Q: What does r2SCAN ΔSCF give for an O atom (neighbours Ga at 1.86 Å (which has 4 O), Zn at 1.91 Å (4 O), Zn at 2.10 Å (5 O), Ga at 2.29 Å (5 O); 2.37 Å from the defect) at an O vacancy (charge +2; the missing O was bonded to 2 In, 1 Ga and 1 Zn; nearest metals Ga at 2.2 Å, Zn at 2.4 Å, In at 2.4 Å, In at 3.0 Å and Zn at 3.4 Å) in am-InGaZnO4 (remark: not checked against measurements; a learned potential made the glass; without the cell's charged background, about 0.2 eV higher per unit of positive charge)?
A: The oxygen 1s core-level binding energy minus its mean value in the film without defects is 0.27 eV.